cubic Ag2O (Pn-3m), (111) surface, 8.2 Å film by PBE+D3(BJ) (remark: doubtful: it includes the strain energy of another functional's geometry) => surface energy 0.75 J m-2
Ge4S3Se5 (C2), (100) surface, 10.2 Å film by DFT-LDA (remark: doubtful: it includes the strain energy of another functional's geometry) => surface energy 0.37 J m-2
Na3As-type rubidium antimonide(0001) surface, slab thickness = 5.6 Å by revPBE+D3(BJ) (remark: doubtful: it includes the strain energy of another functional's geometry) => surface energy 0.25 J m-2
hcp cadmium metal(0001) surface, slab thickness = 10.6 Å by PET-OMat-S (machine-learned potential) => surface energy 0.26 J m-2; vs measured: Cd (phase not stated): mean surface energy 0.67 J/m² (573 K)
WNbSi4(001) surface (I41/amd, no. 141), slab thickness = 16.0 Å by DFT (PBEsol) => surface energy 2.42 J m-2
MgCd2SeTe2 (Cm), (010) surface, 9.0 Å film by DFT (PBEsol) => surface energy 0.31 J m-2
ordered Sc0.5Ga0.5N(100) surface (Pmn21, no. 31), slab thickness = 6.7 Å by PET-OMAD-S+D3(BJ) (machine-learned potential) => surface energy 1.88 J m-2
L11 NiCu(10-10) surface, slab thickness = 5.0 Å by PW91 (remark: doubtful: it includes the strain energy of another functional's geometry) => surface energy 2.26 J m-2
LaLuY2O6(010) surface (Cm, no. 8), slab thickness = 5.5 Å by PET-OMat-S (machine-learned potential) => surface energy 1.34 J m-2
GaAl4As5 (Imm2), (010) surface, 10.1 Å film by rSCAN (remark: doubtful: it includes the strain energy of another functional's geometry) => surface energy 0.85 J m-2
B1 potassium fluoride(001) surface, slab thickness = 16.3 Å by PET-MAD-S 1.6+D3(BJ) (machine-learned potential) => surface energy 0.34 J m-2
MgAs2O6(100) surface (P42/mnm, no. 136), slab thickness = 8.9 Å by MACE-MPA-0 (machine-learned potential) => surface energy 0.47 J m-2
YTlGe (Cmcm), (010) surface, 10.3 Å film by PET-OMat-S (machine-learned potential) => surface energy 0.90 J m-2
rutile (titania), (110) surface, slab thickness = 16.2 Å by DFT (PBEsol) => surface energy 0.70 J m-2; vs measured: TiO2 (rutile, P42/mnm): mean surface energy 2.2 J/m² (calorimetry)
W2MoN3(11-20) surface (P-6m2, no. 187), slab thickness = 5.7 Å by DFT (PBEsol) => surface energy 2.12 J m-2
MgLiBi(110) surface (F-43m, no. 216), slab thickness = 7.0 Å by rSCAN (remark: doubtful: it includes the strain energy of another functional's geometry) => surface energy 0.38 J m-2